{"compound": "SnHg3Se4(100)", "space_group": "I-42m", "system": "6.3-Å-thick slab", "method": "DFT (r2SCAN)", "mean nearest-neighbour distance [Å]": 2.480, "film thickness (nucleus to nucleus) [Å]": 6.458, "separation of the closest pair of atoms [Å]": 2.452}
{"compound": "Ni4Au2Si7", "space_group": "C2/m", "system": "(001) surface, 14.9 Å film", "method": "DFT (r2SCAN)", "mean nearest-neighbour distance [Å]": 2.313, "film thickness (nucleus to nucleus) [Å]": 13.54, "separation of the closest pair of atoms [Å]": 2.225}
{"compound": "MgLaSn(100)", "space_group": "P4/nmm", "system": "18.4-Å-thick slab", "method": "DFT (r2SCAN)", "mean nearest-neighbour distance [Å]": 3.067, "film thickness (nucleus to nucleus) [Å]": 16.75, "separation of the closest pair of atoms [Å]": 2.876}
{"compound": "Nb8Pt(100)", "space_group": "I4/mmm", "system": "9.7-Å-thick slab", "method": "DFT (r2SCAN)", "mean nearest-neighbour distance [Å]": 2.725, "film thickness (nucleus to nucleus) [Å]": 7.926, "separation of the closest pair of atoms [Å]": 2.562}
{"compound": "Al2MoO6(001)", "space_group": "P42/mnm", "system": "17.1-Å-thick slab", "method": "hybrid DFT (HSE06)", "mean nearest-neighbour distance [Å]": 1.844, "film thickness (nucleus to nucleus) [Å]": 15.63, "separation of the closest pair of atoms [Å]": 1.736}
{"compound": "Pd8AuSn6(10-11)", "space_group": "R-3", "system": "12.4-Å-thick slab", "method": "DFT-PBEsol", "mean nearest-neighbour distance [Å]": 2.632, "film thickness (nucleus to nucleus) [Å]": 11.10, "separation of the closest pair of atoms [Å]": 2.553}
{"compound": "VW5Mo6", "space_group": "Immm", "system": "(001) surface, 19.9 Å film", "method": "DFT (r2SCAN)", "mean nearest-neighbour distance [Å]": 2.684, "film thickness (nucleus to nucleus) [Å]": 17.70, "separation of the closest pair of atoms [Å]": 2.607}
{"compound": "BaPb2F5I", "space_group": "P4/nmm", "system": "(100) surface, 12.0 Å film", "method": "DFT-PBEsol", "mean nearest-neighbour distance [Å]": 2.451, "film thickness (nucleus to nucleus) [Å]": 11.77, "separation of the closest pair of atoms [Å]": 2.162}